DFT results

With PBEsol, we obtain for a neutral In vacancy (5-fold site) in Sr2CaPd4In3 [P-4m2] (30-atom cell) (remark: doubtful: it relaxed to a cell whose proportions differ from the given one's by over 8%) a DOS near E_F (about ±0.4 eV) of 0.521 states/eV per atom. With mTASK, we obtain for a (110)-oriented Hf2Pd3Ag surface [No. 99] (film 9.7 angstroms in thickness) a DOS near E_F (about ±0.2 eV) of 0.522 states/eV per atom. With DD-r²SCANH, we obtain for Mn substituting for Ag in AgCu2PS4 [Pmn21] (1 in 4) a theoretical maximum bandgap in the neighbourhood of the Fermi energy of 1.183 eV, a theoretical energy of the lowest unoccupied state relative to the highest occupied state of 0.819 eV, a total magnetic moment per cell of 4 Bohr magnetons and a highest spin magnetic moment among all atomic sites of 4.142 Bohr magnetons. With vdW-DF-cx, we obtain for a (11-20)-oriented Sr2RhGa surface [No. 160] (film 8.6 angstroms in thickness) (remark: doubtful: it includes the strain energy of another functional's geometry) a specific surface energy of 0.86 J/m^2. With PBEsol, we obtain for a (010)-oriented Pt5In surface [No. 65] (film 11.9 angstroms in thickness) a DOS near E_F (about ±0.2 eV) of 0.980 states/eV per atom. With LAK, we obtain for a neutral Pt vacancy in NbPtS3Se [Pm] (24-atom cell, from the pure elements) (remark: doubtful: it includes the strain energy of another functional's geometry) a formation energy E_f of 0.05 eV. Calculations on a neutral Ta-on-Ru antisite in TaRu2Rh [P4/mmm] (32-atom cell, from the pure elements) with PBEsol yield a formation energy E_f of -0.01 eV. With r²SCAN+SOC, we obtain for a (0001)-oriented MgGa2 surface [No. 194] (film 6.8 angstroms in thickness) (remark: doubtful: the cells may differ in a second way, such as a distortion that only some of them made, so their differences needn't come from the stated change) a WF of 3.84 eV. Calculations on neutral antisite Mo on the W sublattice (next to 5 S and 1 Te) in ordered W0.5Mo0.5S1.5Te0.5 [No. 6] (simulation box of 24 atoms) with r²SCAN+D3(BJ) yield a theoretical maximum bandgap in the neighbourhood of the Fermi energy of 0.686 eV and a theoretical energy of the lowest unoccupied state relative to the highest occupied state of 0.686 eV. Calculations on a (001)-oriented film of CmAs (t ≈ 12 Å, Y replacing the outermost Cm atoms) with PBEsol yield a theoretical band-gap energy of 0.00 eV. With EAM (force field), we obtain for Co6Pd2FeNi [Amm2] a volume of 12.0 Å³/atom. With DD-r²SCANH, we obtain for La incorporated on the Ba sublattice (14-fold site) in Ba5P4 [No. 64] (1 out of 20) a theoretical energy of the lowest unoccupied state relative to the highest occupied state of 0.748 eV, a total magnetic moment per cell of 1 Bohr magnetons and a highest spin magnetic moment among all atomic sites of 0.270 Bohr magnetons. With PBEsol, we obtain for PtAu2 [No. 139] a DOS near E_F (about ±0.4 eV) of 0.484 states/eV per atom. Calculations on Ni incorporated on the Ag sublattice (5-fold site) in Ag2HPO4 [No. 151] (1 out of 6) with HISS (remark: doubtful) yield a theoretical maximum bandgap in the neighbourhood of the Fermi energy of 1.463 eV and a total magnetic moment per cell of 1 Bohr magnetons. Calculations on Sn incorporated on the As sublattice (site 3 of 4) in InAl2As2Sb [No. 156] (1 out of 12) with PET-OMat-S+D3(BJ) (machine-learned potential) yield a ΔE_sub of 1.64 eV. With SG4, we obtain for a (010)-oriented ordered ZnSe0.5Te0.5 surface [No. 8] (film 6.2 angstroms in thickness) an electron affinity of 3.48 eV. With PBEsol, we obtain for Y3Sc2InN6 [Pmm2] a bulk modulus B of 182 GPa. With r²SCAN+SOC, we obtain for Pt substituting for Rh (next to 12 Ir) in Ir7Rh3 [P-1] (1 in 9) a DOS near E_F (about ±0.4 eV) of 1.037 states/eV per atom. With HSE06, we obtain for a (0001)-oriented film of Al (t ≈ 14 Å, outermost Al atoms replaced with Ag) a WF of 4.48 eV. With r²SCAN+rVV10, we obtain for Ge3Bi11SeTe21 [No. 157] a cell parameter a of 7.548 angstrom and a cell length c of 24.11 angstrom. With r²SCAN, we obtain for C incorporated on the N sublattice (site 2 of 8) in ordered Hf0.375Zr0.5Ti0.125N [No. 156] (12.5% C-doped) a DOS near E_F (about ±0.4 eV) of 0.247 states/eV per atom. With HSE06, we obtain for a neutral In vacancy (site 2 of 7) in In7PAsSb5 [No. 1] (simulation box of 28 atoms) a theoretical energy of the lowest unoccupied state relative to the highest occupied state of 0.000 eV. Calculations on Ge incorporated on the Sb sublattice in Cs2LiSb [No. 63] (1 out of 8) with LDA yield a theoretical energy of the lowest unoccupied state relative to the highest occupied state of 0.000 eV. Calculations on a (10-10)-oriented LaPdPb surface [No. 189] (film 20.1 angstroms in thickness) with SevenNet-l3i5 (machine-learned potential) yield a specific surface energy of 0.72 J/m^2.